Simulation summary

According to r2SCAN+rVV10, the reaction O-H* + O-Zr(C5H5)(NMe2)2* → (O)2Zr(C5H5)(NMe2)* + HNMe2 (later ligand exchange; following O-H* + ZrCp(NMe2)3 → O-Zr(C5H5)(NMe2)2* + HNMe2; the grafted Zr is bonded to one O of the surface) on amorphous SiO2 with a surface OH concentration of 4.1 per nm² (surface cell area 1.45 nm²) (remark: this method missed its lab check on barriers; one patch of a glass that a learned potential made) has an activation barrier of 0.37 eV, an E_b,rev referenced to the adsorbed products of 0.88 eV and an effective energy barrier including the desorption step (largest climb from any state to any later state) of 0.59 eV.

According to rev-vdW-DF2//r2SCAN+rVV10, the etch step (*Si)2(*SiH)SiCl + HF(g) → (*Si)2SiClF + *SiH2 (HF breaking the Si-Si dimer bond) on Si(100)-(2×1), with one H on each dimer atom (1.18 nm² cell) (remark: r2SCAN+rVV10 missed its lab check on barriers) has an intrinsic activation barrier (referenced to the adsorbed reactants) of 1.56 eV, an E_TS (relative to separated reactants) of 1.24 eV and a ΔE‡_rev of 2.40 eV.

At the HSE06-D3(BJ)//r2SCAN+rVV10 level, the reaction N-H* + MoCl5 → N-MoCl4* + HCl at a full inhibitor layer of hexafluoroacetylacetone (enol) (bound by Hhfac + NH2* → C5HO2F6* + NH3; 1.7 per nm²) on NH2/NH-terminated amorphous Si3N4 (4.3 NH2/nm², 4.3 NH/nm²) (1.16 nm² surface unit cell) (remark: not checked against measurements; its edge-sharing tetrahedra may be unusually reactive; its electronic state is in doubt; one patch of a glass that a learned potential made; the slab has a lower form) shows a ΔE‡ (from the adsorbed state) of 1.17 eV.

At the HSE06-D3(BJ)//r2SCAN+rVV10 level, the reaction O-H* + HfCpCl3 → O-HfCl3* + CpH (HfCpCl3 = trichloro(cyclopentadienyl)hafnium) on OH-terminated amorphous Al2O3 (7.2 OH nm⁻²) (1.11 nm² surface unit cell) (remark: r2SCAN+rVV10 missed its lab check on barriers; a higher saddle may lie on the way; includes a surface proton's move; one patch of a glass that a learned potential made; other bonds change too; the slab has a lower form) shows a ΔE‡ (from the adsorbed state) of 1.29 eV.

At the rev-vdW-DF2//r2SCAN+rVV10 level, the reaction O-H* + Hf(NEtMe)4 → O-Hf(NEtMe)3* + HNEtMe (Hf(NEtMe)4 = tetrakis(ethylmethylamido)hafnium) at a full inhibitor layer of aniline (bound by aniline + OH* → C6H6N* + H2O; 4.2 per nm²), less one molecule per cell, on OH-terminated amorphous HfO2 (6.7 OH nm⁻²) (1.19 nm² surface unit cell) (remark: not checked against measurements; a surface atom is drawn up, over an unknown barrier; an unconfirmed saddle; crowded by its periodic images; one patch of a glass that a learned potential made) shows a ΔE‡ (from the adsorbed state) of 1.04 eV.

At the RPBE//r2SCAN+rVV10 level, the reaction H* + H* → H2(g) (recombinative desorption) at neighbouring atoms of two dimers in one row (Si-H and Si-H) on otherwise clean Si(001)-2×1 in which one Ge atom sits in the nearest like top site that has no bond to the site (surface cell area 2.36 nm²) (remark: r2SCAN+rVV10 missed its lab check on barriers; a bare dimer is flat rather than buckled in some state) shows an activation barrier of 2.05 eV and an E_b,rev referenced to the adsorbed products of 0.14 eV.